Calculated properties

LAK on r2SCAN geometries gives the 96 O atoms in reduced-density amorphous InGaZnO4 (ρ = 5.53 g cm⁻³) (defect-free quenched configuration #6) (remark: such values missed their lab check; a learned potential made the glass) a mean size of the quadrupole coupling C_Q of ¹⁷O (over all) of 3.71 MHz, a mean size of the quadrupole coupling C_Q of ¹⁷O (over the 56 bonded to 3 metals) of 4.57 MHz and a mean size of the quadrupole coupling C_Q of ¹⁷O (over the 39 bonded to 4 metals) of 2.46 MHz.
rev-vdW-DF2 predicts that CH2OH/IrAl(110) with mixed Al/Ir termination has a shortest bond from adsorbate C to surface Ir of 2.12 Å, a shortest bond from adsorbate O to surface Al of 1.95 Å, a C-H bond length within the adsorbate of 1.10 Å, a C-O bond length within the adsorbate of 1.52 Å and a O-H bond length within the adsorbate of 0.98 Å.
r2SCAN on r2SCAN+rVV10 geometries predicts that one HF molecule in hydrogen-free silicon oxycarbide glass with 9 atomic percent carbon (simulated as Si42C10O64) (min.-energy site, 1 cell, d(center–nearest atom) = 2.51 Å in pristine glass, min. contact d(H···O) = 1.59 Å) (remark: not checked against measurements; the glass is a bond-switching model; for the intact gas, which may also react with the glass) has a solution energy (from the free gas, negative if bound) of -0.47 eV.
rev-vdW-DF2//r2SCAN+rVV10 gives the reaction Hf(MeCp)2Me(OMe) → Hf(MeCp)2(OMe)* + Me* (Hf(MeCp)2Me(OMe) = methoxo(methyl)bis(methylcyclopentadienyl)hafnium) at a full inhibitor layer of bis(dimethylamino)dimethylsilane (bound by SiMe2(NMe2)2 → SiC4H12N* + C2H6N*; 1.3 per nm²) on clean tungsten (110) surface (cell footprint 1.48 nm²) (remark: not checked against measurements; an unconfirmed saddle; the inhibitors move aside, over an unknown barrier) a transition-state energy (relative to the separated reactants) of 1.60 eV, an activation barrier (from the adsorbed state) of 2.28 eV and a shift of the transition-state energy by the inhibitor (inhibited less uninhibited surface, each at its best site) of 4.14 eV.
r²SCAN predicts that a Zn atom (bonded to 3 O; to 4 O without the defect; 1.70 Å from the defect) at an O vacancy (charge 0; the missing O was bonded to 1 Ga and 2 Zn; nearest metals Ga at 1.6 Å, Zn at 1.7 Å, Zn at 1.8 Å, In at 3.0 Å and Ga at 3.4 Å) in amorphous In-Ga-Zn oxide (In:Ga:Zn = 5:1:3) (remark: such values missed their lab check; a learned potential made the glass) has a quadrupole coupling C_Q of ⁶⁷Zn of 14.2 MHz and a field-gradient asymmetry η of 0.21.
r2SCAN+rVV10 gives an unsupported 8-cation-layer (011) slab cleaved from ferroelectric o-ZrO2 (Pca21) (polar axis c, in-plane lattice relaxed, with areas as cut, with 1 × (OH⁻ added on the positive face and H⁺ added on the negative face) per 38 Å² cell) (remark: not checked against measurements; sensitive to the arrangement of H) a vacuum level at the polarization's positive face minus that at its negative face of 0.85 eV.
GGA-PBEsol gives tetragonal (P42/nmc) ZrO2 with La on 6.25% of the cation sites, Al on 6.25% of the cation sites and compensating vacancies on 3.12% of the O sites (stress-free, one quasi-random Zr28La2Al2O62 cell) (remark: not checked against measurements; the tetragonal cell is distorted, and is tetragonal only on average) a mean optical permittivity of 5.38.
ωB97X-D3(BJ) gives the reactant complex of the gas-phase reaction Hf(MeCp)2(CH3)2 + HOSiH2OSiH2OH → Hf(OSiH2OSiH2OH)(MeCp)(CH3)2 + MeCpH (singlet; path: direct proton transfer from the second OH; second reactant: a molecular model of a pair of neighbouring silanols; surface modeled: silica; MeCpH: 1-methylcyclopentadiene) a H-C Mayer bond order (bond that the reaction forms) of 0.00, a H-O distance (bond that the reaction forms) of 2.18 Å and a H-O Mayer bond order (bond that the reaction forms) of 0.05.